Within PBE+D3, CuCdS2 (space group C2/m) (remark: doubtful: it includes the strain energy of another functional's geometry) is found to have a formation energy of -0.32 eV per atom.
Li$_{4}$YTaO$_{6}$ (space group No. 5) was studied in SevenNet-l3i5 (machine-learned potential), where its mean atomic volume equals 10.6 Å^3/atom.